orthorhombic Fe2CoCu (space group Pmmm), (110) surface, t_film = 8.0 Å / SevenNet-0 (machine-learned potential) / surface formation energy: 1.6 J/m²
hexagonal CaFCl (space group P6_3/mmc), (11-20) surface, t_film = 5.9 Å / r2SCAN+rVV10 / surface formation energy: 0.8 J/m²
trigonal ordered ZnS0.5Se0.5 (space group P3m1), (11-20) surface, t_film = 3.9 Å / SevenNet-l3i5 (machine-learned potential) / surface formation energy: 0.3 J/m²
rhombohedral germanium(II) telluride, (11-20) surface, t_film = 6.2 Å / MACE-MPA-0 (machine-learned potential) / surface formation energy: 0.4 J/m²
rutile hafnium(IV) oxide (space group P4_2/mnm), (100) surface, t_film = 12.0 Å / LDA (remark: doubtful: it includes the strain energy of another functional's geometry) / surface formation energy: 1.6 J/m²
monoclinic zirconium(IV) oxide, (010) surface, t_film = 10.4 Å / LDA (remark: doubtful: it includes the strain energy of another functional's geometry) / surface formation energy: 2.7 J/m²; vs experimental value: ZrO2 (monoclinic, P21/c): mean surface energy 1.9 J/m² (surface enthalpy, derived from calorimetric data)
tetragonal LaSbTe (space group P4/nmm), (100) surface, t_film = 4.4 Å / PET-OMat-S (machine-learned potential) / surface formation energy: 0.5 J/m²
CuPt-ordered GaInAs2 (space group R3m), (11-20) surface, 6.2 Å film / optB88-vdW (remark: doubtful: it includes the strain energy of another functional's geometry) / surface formation energy: 0.6 J/m²
tetragonal WNi4 (space group I4/m), (110) surface, t_film = 12.0 Å / SevenNet-0 (machine-learned potential) / surface formation energy: 2.3 J/m²
TiGeSi (space group C2/c), (110) surface, 7.6 Å film / PBE (remark: doubtful: it includes the strain energy of another functional's geometry) / surface formation energy: 1.9 J/m²
monoclinic ordered NiGe0.5Si0.5 (space group P2_1), (100) surface, t_film = 9.3 Å / MACE-MPA-0 (machine-learned potential) / surface formation energy: 0.7 J/m²
orthorhombic VPtNi (space group Imm2), (010) surface, t_film = 7.3 Å / PBE / surface formation energy: 2.7 J/m²
monoclinic ordered Ge0.5Si0.5O2 (space group P2_1), (001) surface, t_film = 14.1 Å / PBEsol+D3 (remark: doubtful: it includes the strain energy of another functional's geometry) / surface formation energy: 1.7 J/m²
orthorhombic ordered Sn0.5Ge0.5O2 (space group Cmmm), (010) surface, t_film = 10.0 Å / MACE-MPA-0+D3(BJ) (machine-learned potential) / surface formation energy: 1.4 J/m²
In4GaP5 (space group Imm2), (100) surface, 6.1 Å film / PBEsol / surface formation energy: 0.8 J/m²
Rh (space group Fm-3m), (311) surface, 8.0 Å film / PET-OMAD-S (machine-learned potential) / surface formation energy: 2.7 J/m²
ZrTe (space group P-6m2), (11-20) surface, 7.6 Å film / PBE / surface formation energy: 1.0 J/m²
orthorhombic Pt3NiS4 (space group Pmmm), (110) surface, t_film = 6.0 Å / PBE / surface formation energy: 0.5 J/m²
wurtzite zinc monoselenide, (10-10) surface, t_film = 10.3 Å / WC (remark: doubtful: it includes the strain energy of another functional's geometry) / surface formation energy: 0.4 J/m²; vs experimental value: ZnSe (F-43m): surface energy 0.6 J/m² ((110) face, fracture energy, fracture experiments)
monoclinic CdHgZnS3 (space group Cm), (010) surface, t_film = 6.1 Å / PET-OMat-S (machine-learned potential) / surface formation energy: 0.3 J/m²
VNbC2 (space group R-3m), (10-10) surface, 4.4 Å film / PBE / surface formation energy: 3.3 J/m²
orthorhombic ordered TaAs0.5P0.5 (space group Imm2), (010) surface, t_film = 5.1 Å / PET-OMAD-S (machine-learned potential) / surface formation energy: 2.7 J/m²
orthorhombic FeCoNi (space group Imm2), (100) surface, t_film = 4.9 Å / PET-OMat-S (machine-learned potential) / surface formation energy: 2.4 J/m²
orthorhombic MnFeNi2 (space group Pmmm), (110) surface, t_film = 6.3 Å / MACE-MPA-0 (machine-learned potential) / surface formation energy: 1.9 J/m²
rhombohedral Zn2AsBr (space group R3m), (11-20) surface, t_film = 6.1 Å / WC (remark: doubtful: it includes the strain energy of another functional's geometry) / surface formation energy: 0.4 J/m²
orthorhombic Al3P2As (space group Imm2), (010) surface, t_film = 5.9 Å / WC (remark: doubtful: it includes the strain energy of another functional's geometry) / surface formation energy: 1.0 J/m²
trigonal H2Cd2O2BrCl (space group P3m1), (11-20) surface, t_film = 7.4 Å / SevenNet-0+D3(BJ) (machine-learned potential) / surface formation energy: 0.5 J/m²
trigonal InGaAl2N4 (space group P3m1), (11-20) surface, t_film = 6.5 Å / LDA (remark: doubtful: it includes the strain energy of another functional's geometry) / surface formation energy: 1.8 J/m²
Nb4TiN5 (space group I4/mmm), (110) surface, 8.8 Å film / r²SCAN (remark: doubtful: it includes the strain energy of another functional's geometry) / surface formation energy: 1.3 J/m²
monoclinic ordered Hf0.5Ti0.5O2 (space group C2/m), (001) surface, t_film = 14.5 Å / PBE+U (remark: doubtful: it includes the strain energy of another functional's geometry) / surface formation energy: 0.9 J/m²
rutile tin(IV) oxide (space group P4_2/mnm), (100) surface, t_film = 7.2 Å / SevenNet-0 (machine-learned potential) / surface formation energy: 1.0 J/m²
Cu3Au-type Cu3Pt, (111) surface, t_film = 6.5 Å / PW91 (remark: doubtful: it includes the strain energy of another functional's geometry) / surface formation energy: 1.4 J/m²